First-principles data

r2SCAN+rVV10 predicts that a shorted capacitor of wurtzite Al0.67Sc0.33N (0001) between a platinum (111) bottom electrode and a tungsten (110) top electrode (8 cation planes thick, ordered alloy with zigzag chains of the rarer cation, fcc Pt and bcc W strained to fit the film, abrupt single-domain model, polarized toward the top interface, planes counted from the interface that the polarization points away from) (remark: not checked against measurements; an electrode reconstructed) has an out-of-plane polar displacement of cations relative to anions in cation layer 7 of 0.49 angstrom and an out-of-plane polar displacement of cations relative to anions in cation layer 8 of 0.52 angstrom.
r2SCAN+rVV10 gives a short-circuited NiSi2(111)/Al0.86B0.14N(0001)/NiSi2(111) capacitor with a wurtzite film and Si-terminated electrodes (8 cation planes thick, ordered alloy with zigzag chains of the rarer cation, fluorite-type NiSi2 strained to fit the film, abrupt single-domain model, planes counted from the interface that the polarization points away from) (remark: not checked against measurements; the electrode is strained by up to 5.8%; an electrode reconstructed) an out-of-plane polar displacement of cations relative to anions in cation layer 7 of 0.57 angstrom and an out-of-plane polar displacement of cations relative to anions in cation layer 8 of 0.58 angstrom.
r2SCAN+rVV10 gives a short-circuited TiN(111)/AlN(0001)/TiN(111) capacitor with a wurtzite film and Ti-terminated electrodes (8 cation planes thick, rock-salt TiN strained to fit the film, abrupt single-domain model, with 1/3 N removed for each outermost cation at its top interface, polarized toward the top interface, planes counted from the interface that the polarization points away from) (remark: not checked against measurements) an out-of-plane polar displacement of cations relative to anions in cation layer 7 of 0.59 angstrom.
r2SCAN+rVV10 gives a tetragonal KNbO3(001) thin film (space group P4mm) with iridium (001) top and bottom electrodes shorted together (N = 16 cation planes, bottom termination NbO2, top termination KO, fcc Ir electrodes strained into registry with the film, abrupt monodomain model, P up obtained spontaneously from P down, counting from the bottom interface) (remark: not checked against measurements) an out-of-plane polar displacement of cations relative to anions in cation layer 7 of 0.15 angstrom, an out-of-plane polar displacement of cations relative to anions in cation layer 8 of 0.09 angstrom, an out-of-plane polar displacement of cations relative to anions in cation layer 9 of 0.15 angstrom, an out-of-plane polar displacement of cations relative to anions in cation layer 10 of 0.09 angstrom, an out-of-plane polar displacement of cations relative to anions in cation layer 11 of 0.15 angstrom and an out-of-plane polar displacement of cations relative to anions in cation layer 12 of 0.09 angstrom.
r2SCAN+rVV10 gives a shorted capacitor of wurtzite Al0.67Sc0.33N (0001) between Pt(111) electrodes (8 cation planes thick, ordered alloy with zigzag chains of the rarer cation, fcc Pt strained to fit the film, abrupt single-domain model, with Hf in place of all the outermost cations at its top interface, polarized toward the top interface, planes counted from the interface that the polarization points away from) (remark: not checked against measurements) an out-of-plane polar displacement of cations relative to anions in cation layer 7 of 0.47 angstrom and an out-of-plane polar displacement of cations relative to anions in cation layer 8 of 0.91 angstrom.